Calculated properties

MACE-MPA-0 (machine-learned potential) run on V2Cu3Pd3 [Fmmm] (remark: without LO-TO splitting) finished: highest optical phonon frequency at Γ = 233 cm-1
SevenNet-l3i5 (machine-learned potential) run on tetragonal Ru₄Ir₅ [I4/mmm, no. 139] (remark: without LO-TO splitting) finished: highest optical phonon frequency at Γ = 235 cm-1
HSE06 run on tetragonal TaZr₄W₅ [P4/mmm, no. 123] (remark: without LO-TO splitting) finished: highest optical phonon frequency at Γ = 202 cm-1
rVV10 run on triclinic C₄H₁₂Br₆O₄Ta₂ [P1̄, no. 2], external pressure of 1.5 GPa (remark: without LO-TO splitting) finished: highest optical phonon frequency at Γ = 3092 cm-1